According to r2SCAN+rVV10, Al2Co2S5 (C2) (remark: the magnetic order is undecided) has a net magnetic moment μ of 0.3 μ_B/atom. At the DFT (r2SCAN) level, ZrY4Si (Pbcm) (remark: the magnetic order is undecided) shows a net magnetic moment μ of 0.0 μ_B/atom. At the DFT (r2SCAN) level, ZrCu2O5 (Fdd2) shows a net magnetic moment μ of 0.0 μ_B/atom. At the DFT (r2SCAN) level, InAlSi2S6 (I4/mcm) shows a net magnetic moment μ of 0.0 μ_B/atom. According to r2SCAN+rVV10, Bi2Se3 (P21/c) has a net magnetic moment μ of 0.0 μ_B/atom. At the DFT (r2SCAN) level, AlZnGeN3 (P61) shows a net magnetic moment μ of 0.0 μ_B/atom. According to r2SCAN+U, InNiTlI6 (P21/c) has a net magnetic moment μ of 0.0 μ_B/atom. At the DFT (r2SCAN) level, PtNbCuS4 (I-4) shows a net magnetic moment μ of 0.0 μ_B/atom.